Calculated properties

crystal  symmetry  case  theory  remark  result
GeSi7  Pmn21  -  HSE06  -  calculated widest gap near the Fermi level 1.109 eV; calculated gap between filled and empty levels 1.109 eV
Zr₂Ta₄C₅Si  Pm  neutral Ta vacancy (V_{Ta}) (6-fold site), 24 atoms per supercell  r2SCAN+SOC  -  density of states within about 0.4 eV of the Fermi level 0.277 states/eV per atom
ScNbRuRh  F-43m  -  r2SCAN+SOC  -  density of states within about 0.4 eV of the Fermi level 0.787 states/eV per atom
HfTaN2  P-3m1  -  HSE12s  -  density of states within about 0.4 eV of the Fermi level 0.352 states/eV per atom
Ba₄SrAu(010)  P2₁/m  16.7 Å slab  HISS  -  calculated band gap 0.0 eV
Sn₃SiGe  R3m  -  PBEsol  -  energy of mixing from Sn3Ge2 and Sn3Si2 in the R3m structure 2.759 meV/atom
Ni₇LiCu₄  Pmm2  -  MACE-MPA-0 (machine-learned potential)  -  shear modulus (Hill average) 63.01 GPa; Young's modulus (Hill average) 165.1 GPa; highest zone-centre vibration of the computed cell 431.3 cm⁻¹; energy of mixing from Ni7Cu5 and Ni7Li5 in the Pmm2 structure -8.902 meV/atom; Poisson's ratio (Hill average) 0.310; longitudinal speed of sound in a polycrystal 5.286 km/s
MnFeCo₂  I-4m2  -  HSE06  doubtful: the cell isn't fully relaxed  density of states within about 0.4 eV of the Fermi level 0.382 states/eV per atom; spin polarisation near the Fermi level -40.01 %; largest spin moment on one atom 3.869 μB
TaMn₂Ge(110)  Fm-3m  8.3 Å slab  r2SCAN+rVV10  -  work function 4.6 eV
2H-SiC  P63mc  Au substituting for Si, 4.17% Au  r²SCAN  -  net spin moment of the cell 3 μB; largest spin moment on one atom 0.426 μB
Sr2AuCu3Sn4  P-4m2  neutral Sr vacancy, 30-atom cell, from the pure elements  r²SCAN  -  defect formation energy 3.5 eV
NbAu₂(001)  Cmcm  12.0 Å slab  SOGGA  -  work function 4.9 eV
PtSe₄  -  Sb substituting for Pt (Sb_{Pt}) in a sheet, site fraction 1/4  r²SCAN  -  lattice constant a 5.062 Å; lattice constant b 7.126 Å; height between the outermost atoms 4.140 Å; mean distance from the doped site to its 6 nearest neighbours 2.795 Å; change in area per atom 3.413 %
ScPdP(10-10)  P-62m  22.6 Å slab  r²SCAN  -  work function 2.9 eV
CdHg3S2Te2  Amm2  neutral S vacancy, 32-atom cell  PBEsol0  -  calculated widest gap near the Fermi level 1.491 eV; calculated gap between filled and empty levels 1.491 eV
ScGe3  Cmcm  neutral Ge-on-Sc antisite, 32-atom cell, Ge-rich  r2SCAN+SOC  doubtful: it includes the strain energy of another functional's geometry  defect formation energy 2.8 eV
InSb₃S₆  P2₁/m  2D sheet, N = 2 layers  HISS+SOC  doubtful: the cells may differ in a second way, such as a distortion that only some of them made, so their differences needn't come from the stated change  ionization potential 6.0 eV
H6AsNO4  I-42d  C substituting for N, 1 in 4  r²SCAN  doubtful: the cell's symmetry or starting geometry may have kept it from a lower structure  substitution energy 4.3 eV
CuCr₂O₄  Fd-3m  neutral O self-interstitial (Oᵢ), vs. pure elements, 28 atoms/cell  WC  doubtful: it includes the strain energy of another functional's geometry  defect formation energy 1.7 eV
Zr₄CoGa(101)  P4/mcc  6.2 Å slab  vdW-DF-C09  doubtful: it includes the strain energy of another functional's geometry  surface energy 2.1 J/m²
Sr₅Se₄Te(001)  I4/m  6.3 Å slab  HSEsol  -  calculated smallest direct gap 3.182 eV
LuOBr  -  Te substituting for Br in a sheet, 12.5% Te  HSE06  -  calculated widest gap near the Fermi level 2.260 eV; calculated gap between filled and empty levels 0.000 eV
TlTaF₆(11-20)  R-3m  3.9 Å slab  r²SCAN  doubtful: it includes the strain energy of another functional's geometry  surface energy 0.1 J/m²
Ir₃Pt  I4/mmm  Cu substituting for Pt (Cu_{Pt}), site fraction 1/8  r²SCAN  -  density of states within about 0.4 eV of the Fermi level 1.038 states/eV per atom